DFT results

| Formula | Space group | Method | Result |
|---|---|---|---|
| BaO2H2(O2) | C2/c | r²SCAN | formation energy -1.2 eV per atom |
| neodymium iron germanide (NdFeGe₃) | I4mm | r²SCAN | mean atomic volume 19 Å3/atom |
| LiSrNpN3 | Cmcm | r²SCAN | net magnetization 0.0 μB/atom |
| cobalt aluminum oxide (CoAl₃O₆) | R3̄ | r2SCAN+U | shear modulus μ 163 GPa; Young modulus 404 GPa |